Simulation summary

formula, space group, case, functional, remark, result
amorphous gallium-zinc oxide (5:1 Ga:Zn), -, "O atom (bonded to 3 Ga; 2.95 Å from the defect) at an O vacancy (charge +2; the missing O was bonded to 1 Ga and 2 Zn; nearest metals Ga at 2.3 Å, Zn at 2.9 Å, Ga at 2.9 Å, Zn at 2.9 Å and Ga at 3.3 Å)", DFT-r2SCAN, "not checked against measurements; a learned potential made the glass; without the cell's charged background, about 0.2 eV higher per unit of positive charge; with the core hole its sign may differ", "O 1s binding energy shift without final-state effects, relative to the O average in the defect-free film 0.02 eV; O 1s binding energy shift in the initial-state approximation, relative to the same atom without the defect 0.17 eV"
isolated system of one neutral yttrium atom and one neutral ruthenium atom, -, "spin treatment: unrestricted, state: lowest found", scalar-relativistic r2SCAN, -, ⟨S**2⟩ at r = 1.3 Å 0.75; ⟨S**2⟩ at r = 1.4 Å 0.75; ⟨S**2⟩ at r = 1.5 Å 0.75; ⟨S**2⟩ at r = 1.6 Å 0.75; ⟨S**2⟩ at r = 1.8 Å 0.75; ⟨S**2⟩ at r = 2 Å 0.91
the reaction NH3* + F* → NH2* + HF* on Si-terminated C54-TiSi2(111), -, -, optB88-vdW//rev-vdW-DF2, the same calculation in rev-vdW-DF2 missed its lab check, E_a relative to separately adsorbed reactants 0.98 eV
α-cristobalite SiO2(101) with 4.9 F per nm², -, "etch step (*O)3SiF + COF2(g) → (*O)2SiF2 + *OCOF (COF2 breaking the Si-O back bond), 1.63 nm² cell", r2SCAN+rVV10, -, new Si-F bond length in the product 1.57 Å; new O-C bond length in the product 1.35 Å
gas-phase ion-pair formation e⁻ + AlH2(iPr) → AlH(iPr)⁺ + H⁻ + e⁻, -, -, PBE0-D3(BJ)//ωB97X-D3(BJ), not checked against measurements, thermodynamic energy threshold E_thr at 0 K 9.27 eV
W(110) (clean surface), -, "reaction EtI → C2H4* + I* + H* (in which further bonds part too; EtI = iodoethane), 1.13 nm² surface unit cell, gas-phase pressure of 10 Pa", transition-state theory on optB88-vdW//r2SCAN+rVV10, r2SCAN+rVV10 missed its lab check on sticking probabilities; a structure isn't fully relaxed; other bonds change too, "log10 of the site-normalised net rate (s⁻¹) at 150 °C, parallel reactions not considered 4.3; log10 of the site-normalised net rate (s⁻¹) at 250 °C, parallel reactions not considered 4.3; log10 of the site-normalised net rate (s⁻¹) at 350 °C, parallel reactions not considered 4.2; log10 of the site-normalised net rate (s⁻¹) at 450 °C, parallel reactions not considered 4.2"
Ru(0001) (clean surface), -, "(diethylamino)trimethylsilane adsorbed, 1.01 nm² supercell", transition-state theory on optB88-vdW//r2SCAN+rVV10, not checked against measurements, Arrhenius parameter E_a of molecular desorption at 250 °C 1.05 eV; log10 of the molecular desorption rate constant in s⁻¹ at 150 °C 6.5; log10 of the molecular desorption rate constant in s⁻¹ at 250 °C 8.9; log10 of the molecular desorption rate constant in s⁻¹ at 350 °C 10.5; log10 of the molecular desorption rate constant in s⁻¹ at 450 °C 11.6
"amorphous multicomponent oxide with In, Ga and Zn cations in a mole ratio of 1:1:4", -, "O atom (neighbours Ga at 1.90 Å (which has 5 O), In at 2.10 Å (6 O), Zn at 2.11 Å (4 O), Zn at 2.20 Å (4 O); 2.79 Å from the defect) at an O vacancy (charge 0; the missing O was bonded to 1 Ga and 3 Zn; nearest metals Zn at 1.5 Å, Ga at 1.6 Å, Zn at 2.2 Å, Zn at 2.6 Å and Zn at 2.8 Å)", r2SCAN with a full core hole, such values missed their lab check; a learned potential made the glass; includes a lasting rearrangement of the glass, oxygen K-edge absorption threshold shift ΔE relative to the same atom in the absence of the defect -0.11 eV; O K-edge absorption centroid shift relative to the same atom without the defect -0.25 eV
anatase (TiO₂), -, "N–Al defect pair (N_O–Al_Ti), minimum-energy configuration at every charge state", DFT-HSE06, the pair may not be bound; not checked against measurements, "relaxation volume at charge -2, Fermi level at the top of the valence band -0.6 Å³; trace of the relaxation volume tensor for q = -2, E_F at the CBM -0.2 Å³; dΔE_f/dε for (001) in-plane biaxial strain (positive in tension), q = -2, ε_F = 0 at the VBM -126 meV/%; dE_f/dε for uniaxial stress ∥ [100] (ε > 0 in tension, q = -2, E_F = E_VBM, min. over orientations) -71 meV/%; max ∂E_form/∂ε for [100] uniaxial stress, tension positive, maximum taken over orientations, charge state q = -2, ε_F = VBM -29 meV/%"
gas-phase reaction ZnMe2 + HF → ZnMeF + CH4, -, -, CCSD(T)//PBE0-D3(BJ), not checked against measurements; the barrier from the reactants' complex may be much higher, single-step enthalpy barrier at 298 K from separated reactants 38.7 kJ mol⁻¹
non-crystalline InGaZnO₄, -, "O atom (bonded to 2 In, 1 Ga and 1 Zn; 3.27 Å from the defect) at an O vacancy holding one H (charge +1; as H on metal; the missing O was bonded to 1 Ga and 3 Zn; nearest metals Zn at 1.8 Å, Zn at 1.9 Å, Zn at 2.6 Å, Ga at 3.0 Å and In at 3.4 Å)", DFT-r2SCAN, such values missed their lab check; a learned potential made the glass, C_Q (e²qQ/h) of ¹⁷O 2.83 MHz; EFG asymmetry parameter η 0.37
Ru₂Al₃, "I4/mmm, tetragonal", "Si-for-Al substitution, Al site, Wyckoff 4e", LAK + defect scattering theory, not checked against measurements, "Δρ_0,avg/c in the dilute limit 4.90 μΩ cm per at.%"
oxygen vacancy near the SiO₂/GaN(11̄00) interface, -, "within a-SiO₂, 2.2 Å beyond interface 2, first shell of 2 Si", TASK, one site in one model; the same calculation in HSE06 missed its lab check, effective correlation energy U_eff at charge state +1 -0.02 eV
isolated system of one neutral potassium atom and one neutral titanium atom, -, "vs. E_cm, classical scattering on the repulsive part of V(r), lowest state found", scalar-relativistic MP2, "not checked against measurements; less sure, as one determinant describes the pair poorly", diffusion cross section at 100 eV 3.45 Å²; diffusion cross section at 300 eV 1.95 Å²; diffusion cross section at 1000 eV 0.958 Å²; diffusion cross section at 3000 eV 0.434 Å²
rutile TiO2 with 2 Y for Ti and 2 interstitial H in 8 formula units, -, "lowest arrangement found, stress-free, space group Ima2, the ideal rutile cell's axes a ≤ b", DFT (LDA), the same calculation in PBEsol on the r2SCAN+rVV10 structure missed its lab check, aa component of the electronic dielectric tensor 5.78; clamped-ion permittivity along the b axis 5.78; optical permittivity ε_∞ along c 6.23
2D MoS₂ (one monolayer thick) after uptake of 8.6 H atoms per nm², -, 1.40 nm² surface cell, r2SCAN+rVV10, "a rebuilt layer, which a real surface needn't reach", "shift of the vacuum level from the unmodified surface, relative to the potential deep in the slab -0.39 eV"
isolated system of one neutral niobium atom and one neutral tin atom, -, "lowest-lying state found, measured from the free-atom dissociation limit", scalar-relativistic LDA, not checked against measurements, interaction energy ΔE_int at 0.8 Å 587.0 eV; interaction energy ΔE_int at 0.9 Å 360.7 eV; interaction energy ΔE_int at 1 Å 231.2 eV; interaction energy ΔE_int at 1.1 Å 152.3 eV; interaction energy ΔE_int at 1.2 Å 101.2 eV; interaction energy ΔE_int at 1.3 Å 67.35 eV
GaAs, -, "vacancy–B defect pair (V_As–B_Ga), charge +1, atom: Ga with 3 As at 2.50 to 2.62 Å and 1 Ga at 2.90 Å, 2.0 Å from the defect", r2SCAN ΔSCF, "such values missed their lab check, which had only other elements; one k-point can split like atoms by about 0.3 eV", Ga 2p core-electron binding energy shift (ΔCEBE) relative to the pristine lattice -0.02 eV; initial-state Ga 2p binding-energy shift with respect to the pristine crystal 0.10 eV; final-state contribution to the Ga 2p core-level shift relative to the perfect crystal -0.12 eV
"amorphous multicomponent oxide with In, Ga and Zn cations in a mole ratio of 2:1:2", -, "O atom (bonded to 2 In and 2 Zn; 2.93 Å from the defect) at interstitial H (charge +1; as a hydroxyl; nearest metals In at 2.5 Å, In at 2.7 Å, In at 2.8 Å, Zn at 2.8 Å and In at 2.9 Å)", DFT-r2SCAN, "not checked against measurements; a learned potential made the glass; includes a lasting rearrangement of the glass; without the cell's charged background, about 0.2 eV higher per unit of positive charge; with the core hole its sign may differ", "O 1s binding energy shift without final-state effects, relative to the O average in the defect-free film 0.15 eV; O 1s binding energy shift in the initial-state approximation, relative to the same atom without the defect 0.11 eV"
reaction CH₃OH* + Cl* → CH₃O* + HCl* on the Rh(111) surface, -, -, r2SCAN+rVV10//rev-vdW-DF2, not checked against measurements; the slab's lower magnetic state isn't used, ΔE_rxn (species adsorbed separately) 1.44 eV
adsorbed MoCl₅ on a fluorinated monoclinic HfO₂ (1̄11) surface carrying 18.3 F atoms per nm², -, "non-dissociative adsorption, θ = 0.76 nm⁻²", rev-vdW-DF2//r2SCAN+rVV10, "not checked against measurements; the surface is metastable, as it has a lower form; a bond of the surface opens", E_ad (negative values indicate attraction to the surface) -0.56 eV
CoSi₂, -, "{100}-microfaceted close-packed step (A step) on the (111) surface, fluorite structure, unreconstructed, terrace ending in a whole Si-Co-Si layer, one layer high, from the vicinal (223) surface with terraces 15.2 Å wide, third lowest-energy edge termination in PBEsol at midway chemical potentials, whose least coordinated atom is Co with 4 neighbours, with 1 fewer Si atom per period than the crystal and its terraces would have, mean over the Si atoms with 9 neighbours within 2.76 Å", DFT-PBEsol, -, displacement Δz from the ideal bulk site along the outward normal of the vicinal surface -0.09 Å; mean bond strain with respect to the bulk crystal -1.4 %
O diffusion in bulk fcc Al, -, -, DFT-PBEsol, the same calculation in r2SCAN missed its lab check, migration barrier of the interstitial O 1.04 eV
Sn on In's site beside a vacancy of Se in free-standing monolayer InSe, -, -, DFT-HSE06, such values missed their lab check, charge-state transition level (0/1+) referenced to the VBM 1.19 eV; charge-state transition level (0/1+) under the CBM 1.08 eV; (+1/0) charge transition level relative to the vacuum level -5.25 eV; charge-state transition level (1-/0) referenced to the VBM 1.67 eV; charge-state transition level (1-/0) under the CBM 0.59 eV; (0/-1) charge transition level relative to the vacuum level -4.76 eV
gas-phase dissociation AlH(OiPr) → Al(OiPr) + H, -, -, CCSD(T)//ωB97X-D3(BJ), not checked against measurements, D_0 1.42 eV
R3m InGaZnO₄ with Ge substituted for 6.25% of the In atoms (7.7×10²⁰ cm⁻³), -, "crystalline, Ga and Zn in distinct layers, ordered neutral dopants, lattice constants fixed at pristine r2SCAN values, SOC neglected", DFT-r2SCAN, the same calculation in HSE06 missed its lab check, calculated doped-minus-undoped band gap difference using the host-like band edges -0.105 eV
the reaction Al(CH3)2ClF* → Al(CH3)2Cl* + F* on Al-terminated γ-TiAl(110), -, -, harmonic transition-state theory on optB88-vdW//rev-vdW-DF2, the same calculation in rev-vdW-DF2 missed its lab check on barriers, log10 k_f(200 °C) in s⁻¹ 0.9; log10 k_f(300 °C) in s⁻¹ 3.1; log10 k_f(400 °C) in s⁻¹ 4.7; log10 of the backward rate constant in site⁻¹ s⁻¹ at 300 °C and unit coverages 8.3
bare Cu(111), -, "Hf(NO3)4 adsorbed on a full inhibitor layer of butanethiol (bound by BuSH → C4H9S* + ½ H2; 6.1 per nm²), less one molecule per cell,, 1.48 nm² cell", optB88-vdW//r2SCAN+rVV10, "not checked against measurements; the adsorbed precursor is ionized, so this holds only at about one per cell", molecular ΔE_ads (negative for binding) -1.23 eV
gas-phase dissociative electron attachment e⁻ + MoCl4(PMe3) → MoCl3(PMe3)⁻ + Cl, -, -, B2GP-PLYP-D3(BJ)//ωB97X-D3(BJ), not checked against measurements, thermodynamic energy threshold E_thr at 0 K 1.38 eV
TaN, "P6̄m2, hexagonal", "WC-type phase, compressed in the [21̄1̄0] direction under uniaxial stress conditions", DFT-r2SCAN, -, transverse strain ε_⊥ orthogonal to [0001] and the load under an applied compressive strain of 12% 2.9 %; transverse strain ε_⊥ orthogonal to [0001] and the load under an applied compressive strain of 14% 3.4 %; transverse strain ε_⊥ orthogonal to [0001] and the load under an applied compressive strain of 16% 3.9 %; transverse strain ε_⊥ orthogonal to [0001] and the load under an applied compressive strain of 18% 4.4 %; transverse strain ε_⊥ orthogonal to [0001] and the load under an applied compressive strain of 20% 4.9 %
substitutional N on the O site in amorphous In-Zn-O (In:Zn = 1:1), -, "O site with d(O–Zn) = 1.95, 2.08 Å and d(O–In) = 2.07, 2.14 Å in the defect-free cell, ε_F at CBM, μ = ½E(N₂) and ½E(O₂)", DD-PBE0, "a learned potential made the glass; not checked against measurements, and a related check on crystals missed; one site in one model", defect formation energy E^f[X^q] for q = +1 6.20 eV; defect formation energy E^f[X^q] for q = -1 3.73 eV
Si2N2O, Cmc21, "N on O's site, charge 0, spin 1/2, about Cs symmetry, nucleus: Si with 1 O at 1.62 Å and 3 N at 1.72 Å, 4.17 Å from the atom with the most spin, mean of 2 alike", DFT-HSE06, -, Voronoi atomic spin population ρ 0.003 electrons; s-orbital spin population in the atom's PAW sphere 0.001 electrons; p-orbital spin population in the atom's PAW sphere 0.001 electrons; atomic d spin population ρ_d (PAW sphere) 0.001 electrons